With optB88-vdW//rev-vdW-DF2, we obtain for the gas-to-solid reaction forming one Mo(s) from MoCl5(g) and 5/2 CH3OH(g), with 5/2 HCHO(g) and 5 HCl(g) as by-products (remark: this method missed its lab check, putting depositions too far uphill) an electronic reaction energy of 3.81 eV, a reaction free energy with each gas at 1 bar (200 °C) of 0.66 eV, a reaction free energy with each gas at 1 bar (300 °C) of 0.14 eV and a reaction free energy with each gas at 1 bar (400 °C) of -0.38 eV.
With optB88-vdW//rev-vdW-DF2, we obtain for the reaction Ru(CH2CHCHCH2)(CO)3(g) + 1/3 (CH3)3CNH2(g) → Ru(s) + CH2CHCHCH2(g) + 5/6 CH3CCH(g) + 3/2 CO2(g) + 1/3 HCN(g) (remark: this method missed its lab check, putting depositions too far uphill) an electronic reaction energy of 1.73 eV, a reaction free energy with each gas at 1 bar (200 °C) of -0.02 eV, a reaction free energy with each gas at 1 bar (300 °C) of -0.36 eV and a reaction free energy with each gas at 1 bar (400 °C) of -0.69 eV.
With rev-vdW-DF2, we obtain for the reaction Rh(acac)(CO)2(g) + 27/4 O2(g) → Rh(s) + 7 CO2(g) + 7/2 H2O(g) (acac: acetylacetonate) (remark: this method missed its lab check, putting depositions too far uphill) an electronic reaction energy of -28.59 eV, a reaction free energy with each gas at 1 bar (200 °C) of -29.95 eV, a reaction free energy with each gas at 1 bar (300 °C) of -30.25 eV and a reaction free energy with each gas at 1 bar (400 °C) of -30.56 eV.
Calculations on the reaction Ti(N(CH3)2)2Cl2(g) + 4 Al(CH3)2Cl(g) + 3/2 H2(g) → TiAl(s) + 3 Al(CH3)Cl2(g) + 2 CH3NCH2(g) + 5 CH4(g) with r2SCAN+rVV10//rev-vdW-DF2 (remark: this method missed its lab check, putting depositions too far uphill) yield an electronic reaction energy of 0.21 eV, a reaction free energy with each gas at 1 bar (200 °C) of -1.44 eV, a reaction free energy with each gas at 1 bar (300 °C) of -1.79 eV and a reaction free energy with each gas at 1 bar (400 °C) of -2.13 eV.
Calculations on the reaction Ir(acac)(CO)2(g) + 9/2 O2(g) → Ir(s) + 6 CO2(g) + CO(g) + 7/2 H2(g) (acac: acetylacetonate) with r2SCAN+rVV10//rev-vdW-DF2 (remark: this method missed its lab check, putting depositions too far uphill) yield an electronic reaction energy of -16.34 eV, a reaction free energy with each gas at 1 bar (200 °C) of -19.78 eV, a reaction free energy with each gas at 1 bar (300 °C) of -20.37 eV and a reaction free energy with each gas at 1 bar (400 °C) of -20.96 eV.
Calculations on the reaction CoH(PF3)4(g) + 2 SiH2I2(g) → CoSi(s) + SiI4(g) + 4 PF3(g) + 5/2 H2(g) with r2SCAN+rVV10//rev-vdW-DF2 (remark: this method missed its lab check, putting depositions too far uphill) yield an electronic reaction energy of 1.70 eV, a reaction free energy with each gas at 1 bar (200 °C) of -1.55 eV, a reaction free energy with each gas at 1 bar (300 °C) of -2.16 eV and a reaction free energy with each gas at 1 bar (400 °C) of -2.76 eV.
With rev-vdW-DF2, we obtain for the reaction Ni(iPr-dad)2(g) + 2 SiH4(g) → NiSi2(s) + 4 CH3CN(g) + 4 C2H4(g) + 6 H2(g) (iPr-dad: 1,4-diisopropyl-1,4-diazabutadiene) (remark: this method missed its lab check, putting depositions too far uphill) an electronic reaction energy of 5.85 eV, a reaction free energy with each gas at 1 bar (200 °C) of -3.31 eV, a reaction free energy with each gas at 1 bar (300 °C) of -4.97 eV and a reaction free energy with each gas at 1 bar (400 °C) of -6.63 eV.